First-principles data

Task: estimate the PBEsol result for Sb₄Si₃O₁₂ (space group I4̄3d, no. 220).
Answer: crystallographic density Dx 4.697 g cm⁻³, nearest-neighbor distance averaged over all atoms 1.728 Å, a 10.26 Å and avg. NN distance at the Sb site (3 neighbors) 2.025 Å

Task: estimate the PBEsol result for NbWMo5 (space group Fmm2).
Answer: longest W bond length in the first coordination shell 2.727 Å

Q: What does r2SCAN give for SnGe3S4 (space group C2/m)?
A: The average volume per atom is 21.1 Å³/atom.

Task: estimate the PET-MAD-S 1.6 (machine-learned potential) result for Ge₃C (space group P3m1, no. 156).
Answer: bulk modulus 95 GPa

Q: What does PBEsol give for a freestanding sheet of Sn₃MgO₄ (strained +1.5% along both in-plane axes)?
A: The computed smallest valence-to-conduction band gap at the same k-point is 2.608 eV.

Task: estimate the PBE+D3(BJ) result for MoTaS₂Te₂ (space group P6̄m2, no. 187).
Answer: average volume per atom 21.0 Å³/atom

Q: What does PBEsol give for akimotoite (magnesium metasilicate) ([0001] axis strained uniaxially by +2%)?
A: The strain averaged over the two transverse directions is -0.244 %.

Q: What does MACE-MPA-0 (machine-learned potential) give for Au3Ag2Cu2Al2 (space group P3m1)?
A: The enthalpy of formation is -0.14 eV per atom.